First-principles data

(100)-oriented NbPtPd<sub>4</sub> surface (space group Cmmm), 7.8-Å-thick slab by r²SCAN => work function 4.78 eV
(100)-oriented ZrTaSi surface (space group P4/nmm), 3.8-Å-thick slab by r²SCAN+SOC => work function 3.76 eV
A15 trimolybdenum silicide (space group Pm-3n), substitutional copper impurity at the silicon site, sublattice concentration 1/8 by PBEsol (remark: doubtful) => substitution energy 1.51 eV
FeZn<sub>2</sub> (space group I4<sub>1</sub>/amd) by r²SCAN => net magnetic moment 0.88 μB/atom
(100)-oriented Cu<sub>3</sub>In surface (space group I4/mmm), 7.6-Å-thick slab by BEEF-vdW => work function 4.49 eV
LiRuO<sub>3</sub> (space group P2<sub>1</sub>/m) by PBEsol => formation energy -1.29 eV/atom
D88 Zr<sub>5</sub>Si<sub>3</sub>, substitutional bismuth impurity at the zirconium site (8-fold site), 5% Bi doping by vdW-DF3-opt1 => density of states within about 0.4 eV of the Fermi level 0.595 states/eV per atom
Ru<sub>2</sub>CuZn<sub>9</sub> (space group P4/mmm) by r²SCAN => lattice constant a 3.738 Å, lattice constant c 11.46 Å
MgScGa (space group F-43m) by MACE-MPA-0 (machine-learned potential) => formation energy -0.27 eV/atom
LuFe2 (space group P63/mmc), neutral Fe vacancy (site 1 of 2), 36-atom cell, Fe-rich by r²SCAN (remark: doubtful: it includes the strain energy of another functional's geometry) => formation energy 1.81 eV
Cs<sub>2</sub>ZnSnTe<sub>4</sub> (space group I-42m) by HSE06 => computed widest gap near the Fermi level 1.655 eV, computed gap between filled and empty levels 1.655 eV
MgMoSe<sub>4</sub> (space group P2/c) by TPSS => density of states within about 0.4 eV of the Fermi level 0.417 states/eV per atom
(110)-oriented Rh<sub>4</sub>Al surface (space group I4/m), 4.2-Å-thick slab by PBEsol => density of states within about 0.2 eV of the Fermi level 1.548 states/eV per atom
(10-10)-oriented PdNiCu<sub>2</sub> surface (space group R-3m), 4.5-Å-thick slab by HSE06 (remark: doubtful: it includes the strain energy of another functional's geometry) => surface energy 1.50 J/m2
Pt<sub>5</sub>S<sub>3</sub>Se<sub>6</sub>Te (space group P3m1), neutral sulfur self-interstitial, 45-atom supercell, referenced to the pure elements by PET-OMAD-S (machine-learned potential) (remark: doubtful: it includes the strain energy of another functional's geometry) => formation energy 0.42 eV
(0001)-oriented SrHg<sub>3</sub> surface (space group P6<sub>3</sub>/mmc), 7.6-Å-thick slab by PET-OMat-S (machine-learned potential) => surface energy 0.39 J/m2
Cr<sub>8</sub>Ru (space group I4/mmm) by PBEsol => lattice constant a 8.526 Å, lattice constant c 2.838 Å, density 8.325 g/cm³, mean distance to the nearest neighbour 2.408 Å, shortest distance between two atoms 2.343 Å
LaAu<sub>4</sub>AgGa<sub>2</sub> (space group R-3m) by PBEsol => volume 19.4 Å³/atom
TiPd2 (space group I4/mmm), (001) surface, 12.9 Å film by LDA (remark: doubtful: it includes the strain energy of another functional's geometry) => surface energy 2.13 J/m2
Hf6PtTe2 (space group P-62m), (10-10) surface, 19.8 Å film by r²SCAN => work function 3.87 eV
(101)-oriented Nb<sub>5</sub>VW<sub>4</sub> surface (space group P4/mmm), 6.3-Å-thick slab by PBEsol => work function 3.90 eV
BiSb<sub>5</sub>Se<sub>3</sub>Te<sub>6</sub> (space group P3m1), neutral selenium self-interstitial, cell size N<sub>atoms</sub> = 45 by r²SCAN+D3(BJ) => largest shift of a host atom 0.808 Å
Y<sub>3</sub>Au<sub>2</sub>Al (space group P4/mmm), neutral aluminum monovacancy, 24-atom supercell, referenced to the pure elements by PET-OMAD-S (machine-learned potential) => formation energy 1.22 eV
La<sub>6</sub>Rh<sub>2</sub>CoPt (space group R3) by OFR2 => density of states within about 0.4 eV of the Fermi level 0.739 states/eV per atom